At the HSEsol level, cubic strontium fluoride (space group Fm-3m) (under biaxial strain of +1% in the (110) plane) shows a computed minimum direct energy gap of 8.998 eV.